Computed values

## hexagonal GdCd2 (space group P6/mmm)
r2SCAN meta-GGA results
density of states within about 0.4 eV of the Fermi level: 0.593 states/eV per atom
spin polarisation near the Fermi level: 17.51 %
largest spin moment on one atom: 7.477 μB

## cubic AgGa7 (space group Fm-3m), neutral Ag antisite on the Ga site (next to 2 Ag and 10 Ga), 32-atom cell, Ga-rich growth conditions
SOGGA results
remark: doubtful: it includes the strain energy of another functional's geometry
formation energy: -0.11 eV

## Ba2ZnO2Cl2 (space group C2/m), neutral Ba vacancy, 28-atom cell
EV93 results
calculated widest gap near the Fermi level: 4.316 eV
calculated gap between filled and empty levels: 0.076 eV

## Ga3AlN3As (space group Cm), In substituting for Al (site 1 of 2), 1 in 4
HSE06 hybrid DFT results
remark: doubtful: it includes the strain energy of another functional's geometry
substitution energy: 2.44 eV

## orthorhombic Sc3BiTe2 (space group Immm), (0 0 1) facet, 6.2 Å thick film
HSE06 hybrid DFT results
work function: 3.05 eV

## Y6PtIn2 (space group P-62m), Al substituting for In, 1 in 6
PET-OMAD-S (machine-learned potential) results
substitution energy: 0.44 eV

## TaMo2 (space group P4/mmm)
r2SCAN meta-GGA results
lattice constant a: 3.193 Å
lattice constant c: 9.595 Å

## GaIn3AlN5 (space group Imm2)
HSE06 hybrid DFT results
volume: 13.5 Å³ per atom

## WC-type NbN, Re replacing Nb, 1/18 substitution
DFT (PBEsol) results
density of states within about 0.4 eV of the Fermi level: 0.141 states/eV per atom

## tetragonal Y4CNO2 (space group I4/mmm), neutral Y-site vacancy (next to 1 C, 1 N and 4 O), pure-element reservoirs, 32-atom supercell
r2SCAN meta-GGA results
formation energy: 2.26 eV

## tetragonal Cu5S4 (space group I-42m), neutral Cu-site vacancy (site 2 of 3), 36-atom supercell
r2SCAN meta-GGA results
density of states within about 0.4 eV of the Fermi level: 0.664 states/eV per atom

## Sc3Ru2Au (space group P4/mmm)
DFT-LDA results
density of states within about 0.2 eV of the Fermi level: 0.417 states/eV per atom

## orthorhombic TiRu6Al5 (space group Cmmm), (0 1 0) facet, 6.3 Å thick film
r2SCAN+SOC results
density of states within about 0.2 eV of the Fermi level: 0.827 states/eV per atom

## monoclinic ScPdAu4 (space group C2/m), (0 1 0) facet, 8.6 Å thick film
HSE06 hybrid DFT results
density of states within about 0.2 eV of the Fermi level: 0.417 states/eV per atom

## tetragonal ordered Cd0.5Hg0.5Se0.5Te0.5 (space group P-4m2), Al replacing Cd, 1/8 substitution
r2SCAN meta-GGA results
calculated gap between filled and empty levels: 0.000 eV

## tetragonal V4MoMn5 (space group P4/mmm), (1 1 0) facet, 8.1 Å thick film
HISS results
work function: 4.89 eV

## trigonal Sn2AsTe (space group P-3m1), neutral Sn-site vacancy (next to 6 Te), pure-element reservoirs, 36-atom supercell
r2SCAN meta-GGA results
formation energy: 0.23 eV

## trigonal Fe6BSi2 (space group P31m), neutral Si-site vacancy, 27-atom supercell
DFT (PBEsol) results
density of states within about 0.4 eV of the Fermi level: 0.730 states/eV per atom
spin polarisation near the Fermi level: -22.87 %
net spin moment of the cell: 35.55 μB
largest spin moment on one atom: 2.253 μB

## alpha-FeMoO4 (space group C2/m), Co replacing Fe (site 1 of 2), 1/4 substitution
r2SCAN meta-GGA results
lattice constant a: 9.631 Å
lattice constant b: 8.824 Å
lattice constant c: 7.648 Å
mean distance from the doped site to its 6 nearest neighbours: 2.064 Å
change in volume per atom: -0.339 %

## monoclinic ordered Sr0.5Ca1.5YO3 (space group Cm)
DFT (PBEsol) results
formation energy: -2.96 eV per atom

## monoclinic HfZr6N7 (space group C2/m), neutral O interstitial, pure-element reservoirs, 28-atom supercell
SevenNet-l3i5 (machine-learned potential) results
formation energy: -0.82 eV

## rhombohedral Zr6TiC7 (space group R-3m), neutral C-site vacancy (site 3 of 4), 42-atom supercell
HSE06 hybrid DFT results
density of states within about 0.4 eV of the Fermi level: 0.109 states/eV per atom

## tetragonal ordered MgSe0.25S0.25Te0.5 (space group I-4)
SCAN+rVV10 results
hole mass (harmonic mean over directions): 0.756 m_e
energy of mixing from Mg2SeTe and Mg2STe in the I-42d structure: 0.939 meV/atom

## serrabrancaite (H2MnPO5), N replacing O (next to 1 P), 1/20 substitution
PBEsol+U results
remark: not the ground state
net spin moment of the cell: 15 μB
largest spin moment on one atom: 3.871 μB

## V3S2, freestanding sheet
DFT (PBEsol) results
density of states within about 0.4 eV of the Fermi level: 0.755 states/eV per atom

## tetragonal IrCo2Ni2Al5 (space group P4mm), (1 1 0) facet, 4.1 Å thick film
r2SCAN meta-GGA results
net magnetic moment: 0.33 μB per atom

## cubic MnCoPtAl (space group F-43m), (1 1 0) facet, 6.3 Å thick film
SevenNet-0 (machine-learned potential) results
surface energy: 1.54 J/m²

## trigonal TaW3S3Se5 (space group P3m1), neutral H interstitial, pure-element reservoirs, 36-atom supercell
DFT-LDA results
remark: doubtful: it includes the strain energy of another functional's geometry
formation energy: -1.17 eV

## La3Sn4Bi (space group I4/mcm), neutral La vacancy (8-fold site), 32-atom cell, from the pure elements
DFT (PBEsol) results
formation energy: 2.48 eV

## Nb2CoPt (space group P4/mmm), neutral Co-on-Pt antisite, 32-atom cell
TM results
density of states within about 0.4 eV of the Fermi level: 0.850 states/eV per atom

## monoclinic ordered Sn1.5Ge3.5C (space group Cm), Si replacing Sn (site 1 of 3), 1/9 substitution
r2SCAN meta-GGA results
lattice constant a: 14.33 Å
lattice constant b: 3.869 Å
lattice constant c: 9.474 Å
mean distance from the doped site to its 4 nearest neighbours: 2.400 Å
change in volume per atom: -1.754 %

## Pd3Au3Cu2 (space group Immm), (100) surface, 3.9 Å film
vdW-DF3-opt2 results
work function: 5.36 eV